Compound & System & Theory & N↑ − N↓ in the atom's Voronoi cell [electrons] \\
\hline
monoclinic hafnia & Ta_Hf–Sc_Hf center, charge -1, spin 1/2, about C1 symmetry, nucleus: Sc with 7 O at 2.06 to 2.34 Å, part of the defect, 3.25 Å from the atom with the most spin & r2SCAN on HSE06 geometries & 0.003 \\